r²SCAN predicts that the Mo$_\text{Zr}$ defect in ZrTa$_{4}$C$_{5}$ (R-3m) (1 of 4 replaced) has an a-axis length of 3.177 Å, a c-axis length of 39.00 Å, an average nearest-neighbor distance at the 6-coordinate dopant site of 2.276 Å and a volume change per atom of -1.050 %.